With rev-vdW-DF2, we obtain for the reaction RuO(OH)* + H* → RuO* + H₂O* on the Ru(10-15) surface a length of the breaking Ru-O bond in the transition state of 2.49 Å, a length of the forming O-H bond in the transition state of 1.43 Å, a magnitude of the imaginary vibrational wavenumber at the saddle point, slab kept rigid of 1218 1/cm, a q_ads(TS), net Bader charge of -0.83 e and a zero-point vibrational energy correction to the forward reaction barrier of -0.10 eV.
With rev-vdW-DF2, we obtain for the fragmentation of adsorbed RuO₃(OH) into RuO₃ and OH adspecies on Al-terminated RuAl(100) a length of the breaking Ru-O bond in the transition state of 3.04 Å, a magnitude of the imaginary vibrational wavenumber at the saddle point, slab kept rigid of 114 1/cm, a q_ads(TS), net Bader charge of -3.37 e and a zero-point vibrational energy correction to the forward reaction barrier of -0.03 eV.